First-principles data

When the neutral V_Sr defect in P3 Rh4 Sr1 in P4/mmm (vs. pure elements, 32 atoms/cell) is calculated with HSE06 (remark: doubtful: it includes the strain energy of another functional's geometry), the defect formation energy is 3.3 eV.
We ran WC on an Al3 Pd2 Pt1 Zr3(10-10) slab in P-62m (t_film = 6.0 Å) and found that its N(E) within ~0.2 eV of EF is 0.801 states/eV per atom.